First-principles data

We ran optB86b-vdW on r2SCAN geometries on La in solid solution in Ni3 Si1 in #221 (element-rich limits at μi = μi(pure element) or where a vacancy formation energy reaches zero, other compounds neglected) (remark: the same calculation in r2SCAN missed its lab check; this route is in doubt) and found that its equilibrium Ea for Ni-vacancy-assisted diffusion from the ground-state site, Ni-rich is 4.38 eV and its equilibrium activation energy for diffusion by the Ni vacancy mechanism, relative to its most stable site (Si-rich limit) is 1.37 eV.

When Ta in solid solution in Ni2 Si1 in #62 (element-rich limits at μi = μi(pure element) or where a vacancy formation energy reaches zero, other compounds neglected) is calculated with optB86b-vdW on r2SCAN geometries (remark: the same calculation in r2SCAN missed its lab check), the equilibrium Ea for Ni-vacancy-assisted diffusion from the ground-state site, Ni-rich is 3.76 eV and the equilibrium activation energy for diffusion by the Ni vacancy mechanism, relative to its most stable site (Si-rich limit) is 1.80 eV.

We ran r2SCAN meta-GGA on Na in solid solution in Al3 Ni2 in #164 (element-rich limits at μi = μi(pure element) or where a vacancy formation energy reaches zero, other compounds neglected) (remark: this method missed its lab check; this route is in doubt) and found that its equilibrium Ea for Ni-vacancy-assisted diffusion from the ground-state site, Ni-rich is 5.61 eV, its equilibrium activation energy for diffusion by the Al vacancy mechanism, relative to its most stable site (Ni-rich limit) is 2.92 eV, its equilibrium activation energy for diffusion by the Ni vacancy mechanism, relative to its most stable site (Al-rich limit) is 1.88 eV and its equilibrium Ea for Al-vacancy-assisted diffusion from the ground-state site, Al-rich is 4.51 eV.

When Y in solid solution in Al1 Ni1 in #221 (element-rich limits at μi = μi(pure element) or where a vacancy formation energy reaches zero, other compounds neglected) is calculated with optB86b-vdW on r2SCAN geometries (remark: the same calculation in r2SCAN missed its lab check; may not be converged with the cell's size; this route is in doubt), the equilibrium Ea for Ni-vacancy-assisted diffusion from the ground-state site, Ni-rich is 6.17 eV and the equilibrium activation energy for diffusion by the Ni vacancy mechanism, relative to its most stable site (Al-rich limit) is 2.97 eV.

When Hf in solid solution in Ni1 Si1 in #62 (element-rich limits at μi = μi(pure element) or where a vacancy formation energy reaches zero, other compounds neglected) is calculated with PBEsol on r2SCAN geometries (remark: the same calculation in r2SCAN missed its lab check; this route is in doubt), the equilibrium Ea for Ni-vacancy-assisted diffusion from the ground-state site, Ni-rich is 6.11 eV and the equilibrium activation energy for diffusion by the Ni vacancy mechanism, relative to its most stable site (Si-rich limit) is 2.56 eV.